r2SCAN ΔSCF run on amorphous Al2O3 between W(110) electrodes with 6.2 more O per nm², O atom (bonded to 2 Al at 1.79 to 1.93 Å and 2 W at 2.25 to 2.27 Å; 1.9 Å into the amorphous Al2O3 from the electrode's outer plane) in a stack (remark: atoms' shifts narrowly missed their lab check; one small model of the interface; the stack has a lower, rebuilt form; the shift's zero is unsure by a few tenths of an eV) finished: O 1s binding energy shift relative to the average in amorphous Al2O3 at 3 to 5.5 Å from the metal = -0.93 eV